Calculated properties

Task: estimate the harmonic transition-state theory on rev-vdW-DF2 result for the conversion of adsorbed CH2CC(O)CCHCHC and adsorbed oxygen into adsorbed CHCC(O)CCHCHC and adsorbed OH on Ir(111) (remark: this method missed its lab check on barriers; close to its periodic image, so may depend on the cell's size; a much lower path may exist).
Answer: log10 of the forward reaction rate per site in s⁻¹ at unit coverages and 200 °C 0.6, log10 of the forward reaction rate per site in s⁻¹ at unit coverages and 300 °C 2.8, log10 of the forward reaction rate per site in s⁻¹ at unit coverages and 400 °C 4.4 and log10 of the reverse rate constant in s⁻¹ at 300 °C, per site at unit coverages 3.4

Task: estimate the r2SCAN+rVV10 result for an O atom (in C5H8O2; bonded to C, and to Si of the surface) of reacted acetylacetone (enol) (turned into C6H11O2 (with CH3 from the slab, on Si)) on amorphous SiO2 with 4.1 Si-CH3 groups/nm² (coverage 0.69 per nm²) (remark: one small patch, and a learned potential made the glass; other products may be lower).
Answer: O-C bond distance 1.42 Å, interatomic distance of the O-Si bond (adsorbate to substrate) 1.61 Å and height relative to the topmost heavy atom of the surface before adsorption 0.3 Å

Q: What does PBE0-D3(BJ)//ωB97X-D3(BJ) give for the loss of F⁻ from FeF2 on gas-phase electron attachment to leave neutral FeF (remark: not checked against measurements; a ground state's spin is unsure)?
A: The thermochemical onset at 0 K is 2.36 eV.

Task: estimate the ωB97M(2) with measured sublimation enthalpies and rev-vdW-DF2's formation energy of the solid result for the reaction NiCp(NO)(g) + 2 SiH4(g) → NiSi2(s) + 2 C2H2(g) + CO(g) + 3 H2(g) + NH3(g) (remark: the same calculation in ωB97M-V missed its lab check).
Answer: ΔH_r at 298 K 0.73 eV

Q: What does HSE give for interstitial Mg in α-Al2O3 (R-3c) (remark: a lower state may be missing; a charge may not be stable; this method missed its lab check on levels)?
A: The emission linewidth at room temperature for hole capture by the +1 charge state is 1.05 eV.

Task: estimate the a collision-limit estimate on CCSD(T)//PBE0-D3(BJ) result for the gas-phase reaction InCl3 → InCl2 + Cl (remark: not checked against measurements).
Answer: log10 of the upper limit to the high-pressure-limit rate constant (s⁻¹) at 200 °C -21.7, log10 of the upper limit to the high-pressure-limit rate constant (s⁻¹) at 300 °C -14.9 and log10 of the upper limit to the high-pressure-limit rate constant (s⁻¹) at 400 °C -10.1

Q: What does scalar-relativistic LDA give for a neutral Br atom interacting with a neutral I atom in vacuum (lowest electronic state found, relative to the separate atoms) (remark: not checked against measurements)?
A: The potential energy of interaction with the atoms 0.3 Å apart is 10835.7 eV, the potential energy of interaction with the atoms 0.35 Å apart is 7390.6 eV, the potential energy of interaction with the atoms 0.4 Å apart is 5142.1 eV, the potential energy of interaction with the atoms 0.45 Å apart is 3631.9 eV, the potential energy of interaction with the atoms 0.5 Å apart is 2653.6 eV and the potential energy of interaction with the atoms 0.6 Å apart is 1525.1 eV.

Task: estimate the HSE06 on r2SCAN geometries result for an O atom (bonded to 1 In and 2 Ga; 3.34 Å from the defect) at interstitial H (charge -1; as a hydroxyl; nearest metals Ga at 2.5 Å, Ga at 2.7 Å, In at 2.8 Å, In at 3.0 Å and Ga at 3.2 Å) in amorphous InGaZnO_x (In/Ga/Zn molar ratio 2/3/1) (remark: such values missed their lab check; a learned potential made the glass; it may ionize in a larger cell; metals trap two of the electrons, and in HSE06 such forms are almost never as stable as charge +1).
Answer: oxygen-17 quadrupolar coupling C_Q 4.37 MHz

Task: estimate the r2SCAN on HSE06 geometries result for Co(Ga) in alpha-gallium mononitride (charge 0, spin 2, about Cs symmetry, nucleus: Ga with 4 N at 1.94 to 1.96 Å, 3.18 Å from the atom with the most spin) (remark: the isotropic part lacks core polarization; in a test radical the isotropic part was over 25% off the all-electron value).
Answer: ⁶⁹Ga isotropic hyperfine coupling 3.67 MHz and Ga-69 dipolar hyperfine constant A_dip (A∥ = A_iso + 2A_dip) 1.49 MHz

Task: estimate the RPBE ΔSCF on r2SCAN+rVV10 geometries result for an N atom (in H3N2; bonded to H and N, and to 2 Mo of the surface) of the adsorbed product of the step N2H4 → NHNH2* + H* (N2H4 dissociates at a bond to H) on Mo(110), with half a layer of O in threefold hollows (2×1) (coverage 0.89 per nm²) (remark: the product may have lower forms).
Answer: N 1s core-level binding energy relative to E_F (calibrated against one experimental peak) 399.24 eV

Task: estimate the r²SCAN result for CaBe2Ge2-type SrPt2As2 (r2SCAN structure).
Answer: areal ballistic conductance for transport normal to the (001) plane 0.227 ×10¹⁵ S/m², areal ballistic conductance for transport normal to the (100) plane 0.555 ×10¹⁵ S/m², areal ballistic conductance for transport normal to the (110) plane 0.552 ×10¹⁵ S/m², areal ballistic conductance for transport normal to the (101) plane 0.521 ×10¹⁵ S/m² and areal ballistic conductance for transport normal to the (111) plane 0.538 ×10¹⁵ S/m²

Q: What does r²SCAN give for a Zn atom (neighbours O at 1.92, 1.93 and 1.96 Å; H at 1.64 Å; nearest metal Ga at 2.99 Å; 1.64 Å from the defect) at interstitial H (charge -1; as H on metal; nearest metals Zn at 1.6 Å, In at 1.8 Å, In at 3.2 Å, In at 3.4 Å and Ga at 3.5 Å) in amorphous In-Ga-Zn oxide (In:Ga:Zn = 2:1:1) (remark: not checked against measurements; a learned potential made the glass; usually not the lowest form at this charge; includes a lasting rearrangement of the glass; without the cell's charged background, about 0.2 eV higher per unit of positive charge; with the core hole its sign may differ)?
A: The Zn 1s BE shift (initial state only) vs. mean Zn BE of the defect-free film is 0.15 eV and the initial-state Zn 1s core-level shift (CLS) from the same atom's binding energy in the pristine structure is 0.26 eV.

Task: estimate the transition-state theory on RPBE with PBEsol's prefactor result for a single Mo adatom on the Ru(10-10) surface (remark: the same calculation in r2SCAN+rVV10 missed its lab check on barriers; the program warned about an electronic state; the slab's magnetism may be an artefact; the prefactor is assumed, and may be tenfold off).
Answer: exchange frequency per pathway with a surface atom at 25 °C 2.1e-13 s⁻¹, exchange frequency per pathway with a surface atom at 100 °C 2.4e-08 s⁻¹, exchange frequency per pathway with a surface atom at 250 °C 0.015 s⁻¹ and exchange frequency per pathway with a surface atom at 400 °C 24 s⁻¹

Q: What does PBE0-D3(BJ)/SMD//B3LYP-D4 give for the aqueous-phase reaction of OH⁻ with Si(SiH3)2(OH)-SiH3 (Si cluster model) that breaks the Si-Si bond (3 further explicit waters, etchant at 1 mol/L, associative path) (remark: this method missed its lab check; the change with temperature is unreliable)?
A: The lg(k/s⁻¹) per bond from Eyring theory at 80 °C and c(etchant) = 1 mol/L is 4.3.

Q: What does r2SCAN ΔSCF give for the C(Si)–Cl(C) center in 4H-carborundum (4H polytype, charge +1, on the C site with 4 Si at 1.88 to 1.90 Å and the Si site with 4 C at 1.88 to 1.89 Å, atom: Si with 3 C at 1.82 Å and 1 Cl at 2.24 Å, 2.2 Å from the defect) (remark: such values missed their lab check; the frozen core may make Si's shifts 10 to 20% too large; less sure, as charge may have moved towards the hole)?
A: The Si 2p core-level shift relative to the same site in the perfect crystal is 1.25 eV, the Si 2p core-level shift with respect to the site-averaged pristine bulk value is 1.26 eV and the screening contribution to the Si 2p binding-energy shift with respect to the corresponding site in the pristine crystal is -0.05 eV.

Q: What does ωB97M-V/SMD//B3LYP-D4 with 12 explicit outer waters give for aqueous [V(H2O)6]²⁺ (octahedral, quartet)?
A: The avg. total IAO charge on outer H₂O is 0.56 e.

Task: estimate the ωB97X-D3(BJ) result for the gas-phase reaction MoO2Br2 + cyclo[NHSiH2NHSiH2] → MoO2(NHSiH2NHSiH2Br)Br (second reactant: a molecular model of a silazane ring of two Si; surface modeled: silicon nitride) (remark: the new group bends back onto the metal, which a surface may not allow).
Answer: Hirshfeld charge on Mo in the product 0.87 e and net atomic charge on the product's reaction-site Si from Hirshfeld population analysis 0.35 e

Q: What does r²SCAN give for Ru(i) in indium aluminum nitride (InAl7N8) (No. 8) (an ordered alloy) (remark: the spin is unsure; a lower state may be missing)?
A: The N_unpaired (q = +3) is 1, the N_unpaired (q = +2) is 0.0, the N_unpaired (q = +1) is 1, the N_unpaired (q = 0) is 0.0, the N_unpaired (q = -1) is 1 and the N_unpaired (q = -2) is 0.0.

Task: estimate the PBE0-D3(BJ)//ωB97X-D3(BJ) result for the gas-phase dissociation Te(NH2)(NEtMe) → Te(NH2) + NEtMe (remark: not checked against measurements).
Answer: bond cleavage energy at 0 K 1.74 eV

Task: estimate the r²SCAN result for the S(O)–Va(O) center in β-gallium sesquioxide (No. 12) (charge +2, on the O site with 4 Ga at 1.87 to 2.07 Å and the O site with 3 Ga at 1.84 to 1.94 Å).
Answer: net Bader charge of one oxygen atom located 4.9 Å from the centre of the defect -1.30 e

Task: estimate the LAK on r2SCAN geometries result for a Zn atom (bonded to 4 O; 3.70 Å from the defect) at an O vacancy (charge +2; the missing O was bonded to 2 In and 2 Zn; nearest metals Zn at 2.0 Å, Zn at 2.4 Å, In at 2.4 Å, In at 2.7 Å and Zn at 3.0 Å) in amorphous In-Ga-Zn oxide (In:Ga:Zn = 5:1:6) (remark: such values missed their lab check; a learned potential made the glass).
Answer: nuclear quadrupole coupling constant C_Q of ⁶⁷Zn 22.0 MHz

Task: estimate the r2SCAN+rVV10//rev-vdW-DF2 result for the reaction CH2CHCH* → CHCHCH* + H* on Ni(111) (remark: not checked against measurements).
Answer: energy change of the surface reaction, each species adsorbed on its own -0.06 eV

Q: What does r²SCAN give for Fe(i) in monoclinic hafnium(IV) oxide (remark: a lower state may be missing)?
A: The local magnetic moment on the Fe atom in charge state +3, within its PAW sphere is 2.67 μB, the local magnetic moment on the Fe atom in charge state 0, within its PAW sphere is 2.37 μB and the local magnetic moment on the Fe atom in charge state -1, within its PAW sphere is 1.40 μB.

Q: What does PBEsol (partly with r2SCAN force constants) + T-matrix and Boltzmann transport give for Ti(In) in zinc-blende indium monoarsenide (charge +1, no free-carrier scattering) (remark: the same calculation in r2SCAN missed its lab check on dopants that give free carriers; the defect's scattering is probably a little low; the host's gap nearly or wholly closes in this functional)?
A: The defect concentration n_d that lowers κ_L by 10% at room temperature is 1.2e+19 per cm³ and the defect concentration n_d that lowers κ_L by 50% at room temperature is 1.9e+20 per cm³.

Task: estimate the PBEsol on rescaled r2SCAN geometries (VASP) result for oxygen at a substitutional arsenic site at the extrinsic stacking fault on the (111) plane in GaAs (gallium monoarsenide) (No. 216) (charge +1, relative to its site in the bulk on the polar fault's lower-energy side) (remark: not checked against measurements; uncertain by about 0.005 eV from the potential step across the fault).
Answer: E_site at d = 1.2 Å from the fault center (cation-face side, cubic layer) 0.021 eV and site energy at 2.0 Å from the fault center toward the anion face (hexagonal stacking) -0.055 eV

Task: estimate the r²SCAN result for polar orthorhombic (Pca21) Hf0.5Zr0.5O2 with Al on 12.5% of the cation sites and Ta on 12.5% of the cation sites (stress-free, one quasi-random Hf12Zr12Al4Ta4O64 cell, uniform polarization reversal with the polar and spacer layers swapping roles) (remark: the same calculation in r2SCAN+rVV10 missed its lab check; real films switch at far lower fields).
Answer: forward-switching intrinsic E_c, from the steepest gradient of the energy–polarization path 8.8 MV/cm and E_c (intrinsic, max. path slope, backward) 5.0 MV/cm

Q: What does ωB97X-D3(BJ) give for gaseous SnH(OMe)⁻ (doublet, anion of: hydrido(methoxo)tin)?
A: The zero-point energy is 1.232 eV, the lowest vibrational frequency in the harmonic approximation is 85 cm-1 and the largest harmonic wavenumber is 2968 cm-1.

Task: estimate the HSE06 ΔSCF on r2SCAN+rVV10 geometries result for a surface Ga atom (bonded to 5 O; 4.4 Å below the adsorbate-free surface's top heavy atom) beside the adsorbed product of the step O-AlMeCl* + H2O → O-AlCl(OH)* + CH4 (earlier: AlMe2Cl monomer binds at O-H and loses Me as CH4) on amorphous InGaZnO4 surface with OH at an areal density of 6.9 nm⁻² (coverage 0.86 per nm²) (remark: its lab check passed, but had no case like this; one small patch, and a learned potential made the glass; the surface is metastable, as it has a lower form; its calibration, in a metal, may not carry over; the product may have lower forms).
Answer: Ga 2p3/2 core-electron binding energy (CEBE) from the adsorbate-free substrate's vacuum level on a scale anchored to one measured line 1122.14 eV

Task: estimate the CCSD(T)//ωB97X-D3(BJ) result for the reaction IrO(OH)2(g) + e⁻ → Ir(OH)2⁺(g) + O(g) + 2e⁻ (remark: not checked against measurements; includes a large, rough spin-orbit shift).
Answer: thermochemical onset at 0 K 13.26 eV

Task: estimate the HSE06 on r2SCAN geometries result for an O atom (bonded to 2 Ga and 2 Zn; 3.17 Å from the defect) at interstitial H (charge -1; as a hydroxyl; nearest metals Ga at 2.4 Å, Ga at 2.5 Å, Zn at 2.5 Å, Ga at 2.7 Å and Ga at 2.9 Å) in non-crystalline Ga-Zn oxide of metal composition Ga:Zn = 1:1 (remark: such values missed their lab check; a learned potential made the glass; metals trap two of the electrons, and in HSE06 such forms are almost never as stable as charge +1; includes a lasting rearrangement of the glass).
Answer: oxygen-17 quadrupolar coupling C_Q -3.37 MHz

Q: What does transition-state theory on r2SCAN+rVV10 (no better than guessing on published processes) give for the initial uptake of RuO4 with no inhibitor on Mo native oxide (a-MoO3 model, OH density 4.1 nm⁻²) versus a-SiO2 (OH density 4.1 nm⁻²) (precursor at 10 Pa) (remark: this method missed its lab check on sticking probabilities; first steps on ideal surfaces, not a film's selectivity; one patch of a glass that a learned potential made; the limits are for a further step that takes 1 s or no time; the slab has a lower form; this approach missed its lab check on selectivity; uptake on oxidised Mo is rough)?
A: The lower limit of log10 of the uptake rate on oxidised Mo over that on SiO2 at 150 °C is -9.5, the lower limit of log10 of the uptake rate on oxidised Mo over that on SiO2 at 250 °C is -9.8, the lower limit of log10 of the uptake rate on oxidised Mo over that on SiO2 at 350 °C is -10.1, the log10(r_ox-Mo/r_SiO2) upper bound (150 °C) is 15.6, the log10(r_ox-Mo/r_SiO2) upper bound (250 °C) is 15.2 and the log10(r_ox-Mo/r_SiO2) upper bound (350 °C) is 15.0.

Task: estimate the HSE06 on r2SCAN geometries result for an In atom (neighbours O at 2.03, 2.19, 2.23, 2.33 and 2.42 Å; H at 1.88 Å; nearest metal Ga at 2.96 Å; 1.88 Å from the defect) at an O vacancy holding one H (charge -1; as H on metal; the missing O was bonded to 3 In and 1 Ga; nearest metals Ga at 1.6 Å, In at 2.2 Å, In at 2.4 Å, In at 2.5 Å and Ga at 3.4 Å) in amorphous InGaZnO_x (In/Ga/Zn molar ratio 2/1/2) (remark: such values missed their lab check, which had only other elements; a learned potential made the glass; the structure isn't a minimum in HSE06; it may ionize in a larger cell; metals trap two of the electrons, and in HSE06 such forms are almost never as stable as charge +1).
Answer: ¹¹⁵In NQCC (C_Q) -181 MHz and asymmetry η_Q of the quadrupole coupling tensor 0.50